formula & system & theory & remark & Arrhenius activation energy E_a,des for desorption of the intact molecule, T = 250 °C [eV] & log10 A (s⁻¹), molecular desorption, 250 °C & log10 k_des (k_des in s⁻¹) for desorption of the intact molecule at 150 °C & log10 k_des (k_des in s⁻¹) for desorption of the intact molecule at 250 °C \\
\hline
α-cristobalite SiO2(101) with 4.9 Si-H per nm² & bis(cyclopentadienyl)ruthenium adsorbed, 1.63 nm² cell & transition-state theory on r2SCAN+rVV10 & not checked against measurements & 0.37 & 16.3 & 11.9 & 12.7 \\